First-principles data

Formula, Case, Theory, Remark, Result
layer of I adatoms on the Si-terminated HfSi(210) surface (b < c < a setting), lateral cell area: 1.07 nm², rev-vdW-DF2, not checked against measurements, "mean formation energy per adsorbate (6.5 per nm², against I2(g)) -1.65 eV; mean formation energy per adsorbate (7.5 per nm², against I2(g)) -1.42 eV"
a-InGaZnO (In:Ga:Zn = 2:1:3), H on metal at interstitial H (charge -1), r2SCAN meta-GGA, "such values missed their lab check, which had only other elements; a learned potential made the glass; some sites aren't minima in HSE06; some sites include a lasting rearrangement of the glass; most sites probably have a lower form", size of the quadrupole coupling C_Q of ²H (mean over 8 sites) 0.065 MHz; size of the quadrupole coupling C_Q of ²H (lowest of 8 sites) 0.043 MHz; size of the quadrupole coupling C_Q of ²H (highest of 8 sites) 0.091 MHz; scatter (1σ) of the size of the quadrupole coupling C_Q of ²H (over 8 sites) 0.017 MHz